First-principles data

r²SCAN ΔSCF run on cubic diamond (carbon), B-vacancy pair (B_{C}–V_{C}), charge +1, atom: B with 3 C at 1.54 Å, part of the defect (remark: such values missed their lab check, which had only other elements) finished: initial-state term of ΔE_B(B 1s) (reference: B on the C site, defect charge -1) = 3.65 eV
r²SCAN ΔSCF run on 4H-silicon carbide, B-O pair (B_{C}–Oᵢ), 4H polytype, charge +1, on the C site with 4 Si at 1.89 Å, atom: B with 1 O at 1.38 Å and 2 Si at 1.89 Å, part of the defect (remark: such values missed their lab check, which had only other elements) finished: initial-state term of ΔE_B(B 1s) (reference: B on the Si site, defect charge -1) = 0.52 eV
r²SCAN ΔSCF on r²SCAN+rVV10 geometries run on Si(100)-(2×1):H with H–Si–Si–H dimers, B atom (in B2H5; bonded to 4 H and B) of the adsorbed product of the step Si-H* + B2H6 → Si-B2H5* + H2, coverage 0.85 per nm² (remark: not checked against measurements; the product may have lower forms) finished: ΔBE_initial-state(B 1s) vs. B bonded to 4 H and B in B₂H₆(g) = 0.30 eV